SrP8N14 (Cmcm) by r2SCAN => rms displacement along one axis at 298 K (Sr) 0.090 Å, rms displacement along one axis at 298 K (P) 0.055 Å, rms displacement along one axis at 298 K (N) 0.072 Å
spinel magnesium orthogermanate by r2SCAN => rms displacement along one axis at 298 K (Mg) 0.065 Å, rms displacement along one axis at 298 K (Ge) 0.053 Å, rms displacement along one axis at 298 K (O) 0.065 Å
epsilon-Au$_3$In by r2SCAN => rms displacement along one axis at 298 K (Au) 0.145 Å, rms displacement along one axis at 298 K (In) 0.125 Å
BaGa$_2$Te$_2$S$_2$ (Cccm) by r2SCAN+rVV10 => rms displacement along one axis at 298 K (Ba) 0.138 Å, rms displacement along one axis at 298 K (Ga) 0.118 Å, rms displacement along one axis at 298 K (Te) 0.122 Å, rms displacement along one axis at 298 K (S) 0.122 Å
ZnBeTe$_2$ (Cm) by r2SCAN+rVV10 => rms displacement along one axis at 298 K (Zn) 0.114 Å, rms displacement along one axis at 298 K (Be) 0.111 Å, rms displacement along one axis at 298 K (Te) 0.096 Å
CsIO4 (Pnma) by r2SCAN => rms displacement along one axis at 298 K (Cs) 0.178 Å, rms displacement along one axis at 298 K (I) 0.159 Å, rms displacement along one axis at 298 K (O) 0.230 Å
CdNi4Dy (F-43m) by r2SCAN => rms displacement along one axis at 298 K (Dy) 0.071 Å, rms displacement along one axis at 298 K (Ni) 0.075 Å, rms displacement along one axis at 298 K (Cd) 0.081 Å
SrCo$_2$(AsO$_4$)$_2$ (P$\bar{1}$) by r2SCAN+U => rms displacement along one axis at 298 K (Sr) 0.094 Å, rms displacement along one axis at 298 K (Co) 0.092 Å, rms displacement along one axis at 298 K (As) 0.078 Å, rms displacement along one axis at 298 K (O) 0.103 Å
Sr3Cr2TiO9 (C2) by r2SCAN+U => rms displacement along one axis at 298 K (Sr) 0.076 Å, rms displacement along one axis at 298 K (Cr) 0.054 Å, rms displacement along one axis at 298 K (Ti) 0.059 Å, rms displacement along one axis at 298 K (O) 0.081 Å
Mn$_3$WO$_6$ (R$\bar{3}$) by r2SCAN+U => rms displacement along one axis at 298 K (Mn) 0.086 Å, rms displacement along one axis at 298 K (W) 0.071 Å, rms displacement along one axis at 298 K (O) 0.091 Å
Ta$_3$W(PO$_4$)$_6$ (R3) by r2SCAN+U => rms displacement along one axis at 298 K (Ta) 0.063 Å, rms displacement along one axis at 298 K (W) 0.068 Å, rms displacement along one axis at 298 K (P) 0.072 Å, rms displacement along one axis at 298 K (O) 0.109 Å
Ca$_3$GeO$_4$Cl$_2$ (Pnma) by r2SCAN => rms displacement along one axis at 298 K (Ca) 0.101 Å, rms displacement along one axis at 298 K (Ge) 0.077 Å, rms displacement along one axis at 298 K (O) 0.098 Å, rms displacement along one axis at 298 K (Cl) 0.151 Å
MnGaSn (I4/mmm) by r2SCAN => rms displacement along one axis at 298 K (Mn) 0.092 Å, rms displacement along one axis at 298 K (Ga) 0.097 Å, rms displacement along one axis at 298 K (Sn) 0.091 Å
InSi$_{23}$ (Pm$\bar{3}$n) by r2SCAN => rms displacement along one axis at 298 K (In) 0.133 Å, rms displacement along one axis at 298 K (Si) 0.079 Å
RuBi$_4$I$_2$ (I4/m) by r2SCAN+rVV10 => rms displacement along one axis at 298 K (Ru) 0.123 Å, rms displacement along one axis at 298 K (Bi) 0.144 Å, rms displacement along one axis at 298 K (I) 0.191 Å
hieratite (potassium silicofluoride) by r2SCAN => rms displacement along one axis at 298 K (K) 0.143 Å, rms displacement along one axis at 298 K (Si) 0.121 Å, rms displacement along one axis at 298 K (F) 0.158 Å